1. one B atom filling a monovacancy 3.7 Å beneath the Cu(110) surface: RPBE on rescaled rev-vdW-DF2 geometries (remark: the same calculation in rev-vdW-DF2 missed its lab check on pure metals; a whole plane shifted sideways, so it may depend on the slab's size) B-on-Cu defect formation energy E_f (chemical potentials: gas-phase BH3 − 3/2 H2 for B, elemental solid for Cu) 0.99 eV
2. one C atom filling a monovacancy 2.2 Å beneath the Rh(111) surface, carbon relaxes away from the ideal site: rev-vdW-DF2 (remark: this method missed its lab check on pure metals) substitution energy E_subst with CH4 gas minus 2 H2 as the C source and solid Rh as the Rh sink 3.01 eV, segregation energy E_seg with respect to the same type of site at a depth of 4.3 Å (negative if this site is favoured) -0.66 eV
3. single In_Si defect 2.5 Å beneath the Si-terminated t-MoSi2(112) surface: rev-vdW-DF2 (remark: this method missed its lab check on pure metals) In-on-Si defect formation energy E_f (chemical potentials: gas-phase InH3 − 3/2 H2 for In, elemental solid for Si) 0.34 eV, segregation energy E_seg with respect to the same type of site at a depth of 4.4 Å (negative if this site is favoured) 0.28 eV
4. one Pd atom filling a single Ni vacancy 4.0 Å beneath the Ni/Si-terminated (111) facet of NiSi, indices refer to a cell with b < a < c: RPBE on rescaled rev-vdW-DF2 geometries (remark: the same calculation in rev-vdW-DF2 missed its lab check on pure metals) E_f(Pd_Ni) vs. solid Pd and FM bulk Ni 0.21 eV
5. stepped Mo(321) with one Mo atom at a depth of 4.0 Å replaced by Ga: RPBE on rescaled rev-vdW-DF2 geometries (remark: the same calculation in rev-vdW-DF2 missed its lab check on pure metals) Ga-on-Mo defect formation energy E_f (chemical potentials: gas-phase GaH3 − 3/2 H2 for Ga, elemental solid for Mo) -1.16 eV
6. W substituting for one Si atom at a depth of 1.9 Å in Co/Si-terminated CoSi2(110): rev-vdW-DF2 (remark: this method missed its lab check on pure metals) substitution energy E_sub (W on the Si site, elemental solid reference states) 0.84 eV, segregation energy E_seg with respect to the same type of site at a depth of 3.8 Å (negative if this site is favoured) -0.18 eV
7. W substituting for one Al atom in the top layer of Al/Ru-terminated RuAl(110): r²SCAN+rVV10 on rescaled rev-vdW-DF2 geometries (remark: the same calculation in rev-vdW-DF2 missed its lab check on pure metals; the slab may have a lower magnetic state) substitution energy E_sub (W on the Al site, elemental solid reference states) 1.08 eV, segregation energy E_seg with respect to the same type of site at a depth of 4.2 Å (negative if this site is favoured) 0.79 eV
8. O in place of one Si atom in the top plane of the Si-terminated TaSi2(10-12) surface, O relaxes off the site: r²SCAN+rVV10 on rescaled rev-vdW-DF2 geometries (remark: the same calculation in rev-vdW-DF2 missed its lab check on pure metals) incorporation energy of O in place of Si (vs. gaseous H2O less H2 for O, crystalline Si for the removed atom) -0.41 eV, segregation energy E_seg with respect to the same type of site at a depth of 4.2 Å (negative if this site is favoured) -3.11 eV
9. Mo in place of one Ru atom in the top plane of the stepped Ru(10-15) surface: rev-vdW-DF2 (remark: this method missed its lab check on pure metals) substitution energy E_sub (Mo on the Ru site, elemental solid reference states) -0.24 eV, segregation energy E_seg with respect to the same type of site at a depth of 3.9 Å (negative if this site is favoured) 0.12 eV
10. Ru in place of one Si atom 4.2 Å below the Ru/Si-terminated CsCl-type RuSi(110) surface: BEEF-vdW on rescaled rev-vdW-DF2 geometries (remark: the same calculation in rev-vdW-DF2 missed its lab check on pure metals) substitution energy E_sub (Ru on the Si site, elemental solid reference states) 2.83 eV
11. Mo in place of one N atom in the top plane of the TiN(100) surface, molybdenum relaxes away from the ideal site: RPBE on rescaled rev-vdW-DF2 geometries (remark: the same calculation in rev-vdW-DF2 missed its lab check on pure metals) substitution energy (Mo taken from solid Mo, N returned to gaseous NH3 minus 3/2 H2) 4.43 eV, segregation energy E_seg with respect to the same type of site at a depth of 4.3 Å (negative if this site is favoured) -4.59 eV
12. Ge in place of one Si atom 4.5 Å below the Si-terminated IrSi(011) surface, axes b < a < c: RPBE on rescaled rev-vdW-DF2 geometries (remark: the same calculation in rev-vdW-DF2 missed its lab check on pure metals) substitution energy E_sub (Ge on the Si site, elemental solid reference states) 0.85 eV
13. one Co atom filling a monovacancy 4.7 Å beneath the Al(111) surface: r²SCAN+rVV10 on rescaled rev-vdW-DF2 geometries (remark: the same calculation in rev-vdW-DF2 missed its lab check on pure metals; a lower magnetic state may have been missed) energy change on replacing one Al with Co (solid Al and ferromagnetic solid Co reservoirs) -0.35 eV
14. single Ge_Si defect in the first atomic layer of Co/Si-terminated CoSi(100): BEEF-vdW on rescaled rev-vdW-DF2 geometries (remark: the same calculation in rev-vdW-DF2 missed its lab check on pure metals; the clean slab may be magnetic) substitution energy E_sub (Ge on the Si site, elemental solid reference states) 0.19 eV
15. C substituting for one Ti atom 1.3 Å beneath the Si-terminated (021) surface of C49-TiSi2, axes a < c < b, C relaxes off the site: BEEF-vdW on rescaled rev-vdW-DF2 geometries (remark: the same calculation in rev-vdW-DF2 missed its lab check on pure metals; the real surface would probably be partly covered by its own adatoms) substitution energy E_subst with CH4 gas minus 2 H2 as the C source and solid Ti as the Ti sink 4.79 eV, segregation energy E_seg with respect to the same type of site at a depth of 4.5 Å (negative if this site is favoured) -0.89 eV
16. one C atom filling a monovacancy 2.2 Å beneath the Ir(111) surface, carbon relaxes away from the ideal site: BEEF-vdW on rescaled rev-vdW-DF2 geometries (remark: the same calculation in rev-vdW-DF2 missed its lab check on pure metals) substitution energy E_subst with CH4 gas minus 2 H2 as the C source and solid Ir as the Ir sink 3.55 eV, segregation energy E_seg with respect to the same type of site at a depth of 4.4 Å (negative if this site is favoured) -0.97 eV
17. one Rh atom filling a single Cu vacancy 3.5 Å beneath the Al-terminated (001) facet of CuAl2 (θ): RPBE on rescaled rev-vdW-DF2 geometries (remark: the same calculation in rev-vdW-DF2 missed its lab check on pure metals) substitution energy E_sub (Rh on the Cu site, elemental solid reference states) -1.76 eV
18. one Cu atom filling a monovacancy 2.3 Å beneath the Pd(111) surface: BEEF-vdW on rescaled rev-vdW-DF2 geometries (remark: the same calculation in rev-vdW-DF2 missed its lab check on pure metals) substitution energy E_sub (Cu on the Pd site, elemental solid reference states) -0.31 eV, segregation energy E_seg with respect to the same type of site at a depth of 4.5 Å (negative if this site is favoured) -0.04 eV
19. N in place of one Ti atom 4.0 Å below the Al-terminated Al3Ti(110) surface, N relaxes off the site: BEEF-vdW on rescaled rev-vdW-DF2 geometries (remark: the same calculation in rev-vdW-DF2 missed its lab check on pure metals) N-on-Ti defect formation energy E_f (chemical potentials: gas-phase NH3 − 3/2 H2 for N, elemental solid for Ti) 2.46 eV
20. one N atom filling a monovacancy 4.6 Å beneath the Pt(111) surface, nitrogen relaxes away from the ideal site: RPBE on rescaled rev-vdW-DF2 geometries (remark: the same calculation in rev-vdW-DF2 missed its lab check on pure metals) N-on-Pt defect formation energy E_f (chemical potentials: gas-phase NH3 − 3/2 H2 for N, elemental solid for Pt) 3.44 eV
21. Cu substituting for one Sc atom at a depth of 2.6 Å in Al/Sc-terminated Al3Sc(111): rev-vdW-DF2 (remark: this method missed its lab check on pure metals) substitution energy E_sub (Cu on the Sc site, elemental solid reference states) 2.12 eV, segregation energy E_seg with respect to the same type of site at a depth of 4.9 Å (negative if this site is favoured) -0.44 eV
22. chlorine substituted for one aluminum atom 5.5 Å beneath the aluminum-terminated (110) surface of gamma TiAl, 4-atom cell indexing: rev-vdW-DF2 (remark: this method missed its lab check on pure metals) formation energy of substitutional Cl on the Al site relative to HCl(g) − 1/2 H2(g) and Al(s) 2.18 eV
23. substitutional Hf on one Al site 4.0 Å below the Al-terminated Al3Ta(110) surface: rev-vdW-DF2 (remark: this method missed its lab check on pure metals) substitution energy E_sub (Hf on the Al site, elemental solid reference states) 0.63 eV
24. Rh on Ti's site in amorphous Ti47N33O20, mean over sites: DFT (r2SCAN) (remark: not checked against measurements; a learned potential made the glass) E_sub (vs. bulk Rh and bulk Ti) 3.15 eV